First-principles data

DFT-r2SCAN run on F_O defect in a-In-Ga-Zn-O with a cation ratio of In:Ga:Zn = 1:1:2, q = +1, Zn–F–In bridging fluoride, 2.03 Å to Zn and 2.16 Å to In (remark: a learned potential made the glass) finished: highest harmonic wavenumber of the defect's atoms, with the host held = 348 cm-1, Bader charge of that F = -0.79 e
DFT-r2SCAN run on hexagonal GeO2, Ag_Ge center finished: Bader charge of the Ag atom (defect charge +3) = 1.26 e, Bader charge of the Ag atom (defect charge +2) = 1.01 e, Bader charge of the Ag atom (defect charge 0) = 1.36 e, Bader charge of the Ag atom (defect charge -1) = 1.22 e, Bader charge of the Ag atom (defect charge -2) = 1.01 e, Bader charge of the Ag atom (defect charge -3) = 0.67 e